Calculations on PaB2 in P6/mmm with DFT-PBE yield an average volume per atom of 12.0 Å^3/atom.
Calculations on Li2CaMo2N4 in R-3m with DFT-r2SCAN yield an enthalpy of formation of -0.92 eV atom⁻¹.
With a learned potential, on a structure that the potential relaxed and DFT didn't, we obtain for Sm3Sc3RuPd2 in P-62m a V_MLIP (MLIP-relaxed geometry, not DFT-relaxed) of 22.79 Å^3/atom, an E_f (MLIP energy and geometry, not DFT-relaxed) of -0.547 eV atom⁻¹ and a ΔE_MLIP vs. competing phases (MLIP-relaxed, not DFT-relaxed) of 41 meV atom⁻¹.
Calculations on ordered LiBa0.5Ca0.5H3 in Cm with DFT-PBEsol yield a calculated density of 3.01 g/cc.